DFT results

With HSE06 + one-dimensional multiphonon theory, we obtain for a N-on-Ga antisite defect (N_Ga) in gallium mononitride (net magnetization 1 μB (q = +3), 0 μB (q = +2)) (remark: the repulsion is overstated; such values missed their lab check badly, and real capture can be far faster) a direct multiphonon hole capture cross-section at 300 K, charge state +2 of 1.2e-19 cm², a direct multiphonon hole capture cross-section at 150 K, charge state +2 of 3.7e-21 cm², a direct multiphonon hole capture cross-section at 450 K, charge state +2 of 6e-19 cm², a direct multiphonon hole capture coefficient at 300 K for the defect in charge state +2 of 1.2e-12 cm³/s and an E_a(σ_p) near 300 K, q = +2 before capture of 0.11 eV.
With r²SCAN + one-dimensional multiphonon theory with HSE06 coupling, we obtain for an O–H defect pair (O_i–H_i) in beta-trisilicon tetranitride (spin-polarized, total moment 1 μB at charge state 0 and 0 μB at charge state -1, not the lowest-energy structure but a metastable one at charge state 0) (remark: one charge is never the lowest (negative U); from an extrapolated curve; near or past the s-wave limit, so it only shows fast capture; such values missed their lab check badly, and real capture can be far faster) a direct multiphonon hole capture cross-section at 300 K, charge state -1 of 1.8e-14 cm².
With HSE06 + one-dimensional multiphonon theory, we obtain for substitutional Pd on the Al site (Pd_Al) in α-aluminum(III) oxide (space group R-3c, no. 167) (net magnetization 1 μB (q = 0), 2 μB (q = -1)) (remark: the carrier changes its orbital on the way; from an extrapolated curve; other routes probably dominate; such values missed their lab check badly, and real capture can be far faster) a direct multiphonon hole capture cross-section at 300 K, charge state -1 of 6.1e-22 cm², a direct multiphonon hole capture cross-section at 150 K, charge state -1 of 3.6e-22 cm², a direct multiphonon hole capture cross-section at 450 K, charge state -1 of 2.4e-21 cm², a direct multiphonon hole capture coefficient at 300 K for the defect in charge state -1 of 4.9e-15 cm³/s and an E_a(σ_p) near 300 K, q = -1 before capture of 0.06 eV.
Calculations on interstitial Ta (Ta_i) in 4H-carborundum (net magnetization 0 μB (q = +3), 1 μB (q = +2)) with HISS + one-dimensional multiphonon theory with HSE06 coupling (remark: the repulsion is overstated; such values missed their lab check badly, and real capture can be far faster) yield a direct multiphonon hole capture cross-section at 300 K, charge state +2 of 1.8e-24 cm².
With r²SCAN + one-dimensional multiphonon theory with HSE06 coupling, we obtain for interstitial O in monoclinic HfO2 (space group P21/c) (net spin 0 μB at charge +2 and 1 μB at charge +1) (remark: one charge would lose its carrier to a band; from an extrapolated curve; other routes probably dominate; such values missed their lab check badly, and real capture can be far faster) a direct multiphonon electron capture cross-section at 300 K, charge state +2 of 4.7e-15 cm².
Calculations on a vacancy–vacancy defect pair (V_Si–V_Si) in elemental silicon (net magnetization 0 μB (q = 0), 1 μB (q = -1)) with HSE06 + one-dimensional multiphonon theory (remark: may be a broken-symmetry spin state; the spin is unsure; from an extrapolated curve; other routes probably dominate; such values missed their lab check badly, and real capture can be far faster) yield a direct multiphonon hole capture cross-section at 300 K, charge state -1 of 4.8e-21 cm², a direct multiphonon hole capture cross-section at 150 K, charge state -1 of 2.5e-24 cm², a direct multiphonon hole capture cross-section at 450 K, charge state -1 of 2.3e-19 cm², a direct multiphonon hole capture coefficient at 300 K for the defect in charge state -1 of 7.5e-14 cm³/s and an E_a(σ_p) near 300 K, q = -1 before capture of 0.27 eV.
With HISS + one-dimensional multiphonon theory with HSE06 coupling, we obtain for substitutional Rh on the Ga site (Rh_Ga) in indium gallium zinc oxide (space group P2/m, no. 10) (ordered cation arrangement, net magnetization 1 μB (q = +1), 2 μB (q = 0)) (remark: such values missed their lab check badly, and real capture can be far faster) a direct multiphonon electron capture cross-section at 300 K, charge state +1 of 3.5e-16 cm² and a direct multiphonon hole capture cross-section at 300 K, charge state 0 of 2.4e-17 cm².
Calculations on As on O's site in beta-Ga2O3 (space group C2/m) (on the O site with 3 Ga neighbours at a mean 1.91 Å, net spin 1 μB at charge 0 and 0 μB at charge -1) with r²SCAN + one-dimensional multiphonon theory with HSE06 coupling (remark: one charge is never the lowest (negative U); the host also self-traps holes; from an extrapolated curve; other routes probably dominate; such values missed their lab check badly, and real capture can be far faster) yield a direct multiphonon hole capture cross-section at 300 K, charge state -1 of 2e-17 cm².
With HSE06 + one-dimensional multiphonon theory, we obtain for a H–Mg defect pair (H_i–Mg_Si) in quartz (silicon(IV) oxide) (space group P3_221, no. 154) (spin-polarized, total moment 0 μB at charge state +1 and 1 μB at charge state 0, not the lowest-energy structure but a metastable one at charge state 0) (remark: it has rearranged away from the named sites; a lower electronic state was found; one vibration describes it poorly; from an extrapolated curve; other routes probably dominate; such values missed their lab check badly, and real capture can be far faster) a direct multiphonon electron capture cross-section at 300 K, charge state +1 of 2.5e-15 cm², a direct multiphonon electron capture cross-section at 150 K, charge state +1 of 2.8e-15 cm², a direct multiphonon electron capture cross-section at 450 K, charge state +1 of 2.9e-15 cm², a C_n (300 K, direct multiphonon capture, defect charge q = +1 before capture) of 4.2e-08 cm³/s and a local Arrhenius activation energy of the electron-capture cross-section σ_n at about 300 K, trap charge +1 before capture of 0.01 eV.
Calculations on interstitial Zn (Zn_i) in germanium (net magnetization 1 μB (q = +1), 0 μB (q = 0)) with r²SCAN + one-dimensional multiphonon theory with HSE06 coupling (remark: other routes probably dominate; such values missed their lab check badly, and real capture can be far faster) yield a direct multiphonon hole capture cross-section at 300 K, charge state 0 of 4.1e-23 cm².
Calculations on Tc substituting for Ga in CuAu-type GaInAs2 (net spin 1 μB at charge +1 and 0 μB at charge 0) with HSE06 + one-dimensional multiphonon theory (remark: other routes probably dominate; such values missed their lab check badly, and real capture can be far faster) yield a direct multiphonon electron capture cross-section at 300 K, charge state +1 of 1.2e-24 cm², a direct multiphonon electron capture cross-section at 450 K, charge state +1 of 5.7e-24 cm², a C_n (300 K, direct multiphonon capture, defect charge q = +1 before capture) of 7.3e-17 cm³/s, a direct multiphonon hole capture cross-section at 300 K, charge state 0 of 5.6e-19 cm², a direct multiphonon hole capture cross-section at 150 K, charge state 0 of 1.8e-19 cm² and a direct multiphonon hole capture cross-section at 450 K, charge state 0 of 1.1e-18 cm².
Calculations on substitutional Cu on the In site (Cu_In) in cubic diindium trioxide (6-fold O-coordinated In site, mean distance 2.18 Å, total magnetic moment 2 μB for q = 0 and 1 μB for q = -1, metastable configuration for q = -1) with r²SCAN + one-dimensional multiphonon theory with HSE06 coupling (remark: one charge would lose its carrier to a band; the host also self-traps holes; from an extrapolated curve; other routes probably dominate; such values missed their lab check badly, and real capture can be far faster) yield a direct multiphonon hole capture cross-section at 300 K, charge state -1 of 3.6e-17 cm².
Calculations on substitutional Co on the Zr site (Co_Zr) in monoclinic zirconium(IV) oxide (space group P2_1/c, no. 14) (net magnetization 4 μB (q = +1), 5 μB (q = 0)) with HSE06 + one-dimensional multiphonon theory (remark: the same atoms are lower as another defect; the spin is unsure; the host also self-traps holes; from an extrapolated curve; other routes probably dominate; such values missed their lab check badly, and real capture can be far faster) yield a direct multiphonon hole capture cross-section at 300 K, charge state 0 of 1.3e-17 cm², a direct multiphonon hole capture cross-section at 150 K, charge state 0 of 1.7e-17 cm², a direct multiphonon hole capture cross-section at 450 K, charge state 0 of 1.2e-17 cm², a direct multiphonon hole capture coefficient at 300 K for the defect in charge state 0 of 8.5e-11 cm³/s and an E_a(σ_p) near 300 K, q = 0 before capture of -0.01 eV.
With HISS + one-dimensional multiphonon theory with HSE06 coupling, we obtain for interstitial Ir in zinc-blende GaAs (space group F-43m) (net spin 1 μB at charge +2 and 2 μB at charge +1) (remark: the spin is unsure; from an extrapolated curve; such values missed their lab check badly, and real capture can be far faster) a direct multiphonon hole capture cross-section at 300 K, charge state +1 of 2.4e-15 cm².